We ran r2SCAN+rVV10, for the best-conducting or the mean polarisation on NaSc3S4 (R-3m) and found that its Epl of the lowest plasmon mode (best-conducting or average polarization) is 1.90 eV.
When Mg3ScTi15N20 (R3m) is calculated with r2SCAN, for the best-conducting or the mean polarisation (remark: above a zero of ε1 at 1.73 eV that is too damped to count), the Epl of the lowest plasmon mode (best-conducting or average polarization) is 12.36 eV.
We ran r2SCAN, for the best-conducting or the mean polarisation on RbNb3Se3 (P21/m) (wavelength: 633, thickness: 10) and found that its Epl of the lowest plasmon mode (best-conducting or average polarization) is 1.41 eV.
When Li5Be12Al12 (I-43m) (wavelength: 1240, thickness: 10) is calculated with r2SCAN, for the best-conducting or the mean polarisation (remark: above a zero of ε1 at 0.67 eV that is too damped to count), the Epl of the lowest plasmon mode (best-conducting or average polarization) is 15.82 eV.
When La4AsS3 (I4/mmm) is calculated with r2SCAN, for the best-conducting or the mean polarisation, the Epl of the lowest plasmon mode (best-conducting or average polarization) is 1.86 eV.
We ran r2SCAN, for the best-conducting or the mean polarisation on CuZnS2 (R3m) and found that its Epl of the lowest plasmon mode (best-conducting or average polarization) is 1.22 eV.
When Ta3WS8 (Imm2) is calculated with r2SCAN, for the best-conducting or the mean polarisation, the Epl of the lowest plasmon mode (best-conducting or average polarization) is 1.09 eV.
When Sn3Sb2Te2 (R-3m) is calculated with r2SCAN, for the best-conducting or the mean polarisation, the Epl of the lowest plasmon mode (best-conducting or average polarization) is 14.93 eV.
We ran r2SCAN, for the best-conducting or the mean polarisation on WAl4 (Cm) (remark: above a zero of ε1 at 0.56 eV that is too damped to count) and found that its Epl of the lowest plasmon mode (best-conducting or average polarization) is 18.62 eV.
We ran r2SCAN, for the best-conducting or the mean polarisation on Ti5Ge2N8 (R-3m) (remark: above a zero of ε1 at 1.23 eV that is too damped to count) and found that its Epl of the lowest plasmon mode (best-conducting or average polarization) is 14.84 eV.
When Li2BaNd2Sc2Te6 (R-3m) is calculated with r2SCAN, for the best-conducting or the mean polarisation (remark: above a zero of ε1 at 1.75 eV that is too damped to count), the Epl of the lowest plasmon mode (best-conducting or average polarization) is 14.01 eV.
When CaAg4Au (F-43m) is calculated with r2SCAN, for the best-conducting or the mean polarisation (remark: above a zero of ε1 at 3.34 eV that is too damped to count), the Epl of the lowest plasmon mode (best-conducting or average polarization) is 9.09 eV.